With r²SCAN, we obtain for Sc₂AsS (R3̄m, #166) an rms Fermi velocity of 6.92 10⁵ m/s, a plasma energy along the a direction of 4.74 eV, an ω_p,b of 4.74 eV and a Drude plasma frequency for E ∥ c of 5.17 eV. Calculations on rutile TaO₂ (P4₂/mnm, #136) with r²SCAN yield an rms Fermi velocity of 5.50 10⁵ m/s, a plasma energy along the a direction of 2.98 eV, an ω_p,b of 2.98 eV and a Drude plasma frequency for E ∥ c of 7.62 eV. Calculations on V₂InC (P6₃/mmc, #194) with r²SCAN yield an rms Fermi velocity of 3.37 10⁵ m/s, a plasma energy along the a direction of 3.92 eV, an ω_p,b of 3.92 eV and a Drude plasma frequency for E ∥ c of 2.96 eV. With r²SCAN, we obtain for CsBa₂Bi₂O₇ (I4/mmm, #139) an rms Fermi velocity of 5.58 10⁵ m/s, a plasma energy along the a direction of 2.65 eV, an ω_p,b of 2.65 eV and a Drude plasma frequency for E ∥ c of 0.41 eV. With r²SCAN, we obtain for Ta₂Pd (Fmmm, #69) an rms Fermi velocity of 5.42 10⁵ m/s, a plasma energy along the a direction of 6.93 eV, an ω_p,b of 4.92 eV and a Drude plasma frequency for E ∥ c of 5.31 eV. With r²SCAN, we obtain for Ti₂VPd (Fm3̄m, #225) an rms Fermi velocity of 2.66 10⁵ m/s, a plasma energy along the a direction of 3.32 eV, an ω_p,b of 3.32 eV and a Drude plasma frequency for E ∥ c of 3.32 eV. Calculations on PtCuGa₄ (P4/mmm, #123) with r²SCAN yield an rms Fermi velocity of 10.69 10⁵ m/s, a plasma energy along the a direction of 7.75 eV, an ω_p,b of 7.75 eV and a Drude plasma frequency for E ∥ c of 7.23 eV. Calculations on Y2Ni2Ga (Immm) with r²SCAN yield an rms Fermi velocity of 4.34 10⁵ m/s. With r²SCAN, we obtain for Sc2InS (R-3m) an rms Fermi velocity of 4.72 10⁵ m/s, a plasma energy along the a direction of 3.99 eV, an ω_p,b of 3.99 eV and a Drude plasma frequency for E ∥ c of 3.02 eV. Calculations on ZrNiB₄ (Cmmm, #65) with r²SCAN yield an rms Fermi velocity of 3.71 10⁵ m/s. With r²SCAN, we obtain for MgNb3N4 (Cmmm) an rms Fermi velocity of 6.20 10⁵ m/s, a plasma energy along the a direction of 4.59 eV, an ω_p,b of 4.71 eV and a Drude plasma frequency for E ∥ c of 6.86 eV. With r²SCAN, we obtain for Ti₄Ir₃ (P1̄, #2) an rms Fermi velocity of 2.65 10⁵ m/s, a plasma energy along the a direction of 2.72 eV, an ω_p,b of 2.42 eV and a Drude plasma frequency for E ∥ c of 2.47 eV. With r²SCAN, we obtain for D022 TaAl₃ an rms Fermi velocity of 3.47 10⁵ m/s, a plasma energy along the a direction of 1.88 eV, an ω_p,b of 1.88 eV and a Drude plasma frequency for E ∥ c of 1.95 eV. Calculations on Y₂Ga₃ (Cmcm, #63) with r²SCAN yield an rms Fermi velocity of 4.59 10⁵ m/s, a plasma energy along the a direction of 3.16 eV, an ω_p,b of 1.99 eV and a Drude plasma frequency for E ∥ c of 3.93 eV. Calculations on NbFeB (P-62m) with r²SCAN yield an rms Fermi velocity of 2.22 10⁵ m/s, a plasma energy along the a direction of 1.79 eV, an ω_p,b of 1.79 eV and a Drude plasma frequency for E ∥ c of 2.89 eV. Calculations on Zr₃InH₂ (Ama2, #40) with r²SCAN yield an rms Fermi velocity of 3.05 10⁵ m/s, a plasma energy along the a direction of 3.05 eV, an ω_p,b of 3.28 eV and a Drude plasma frequency for E ∥ c of 3.32 eV.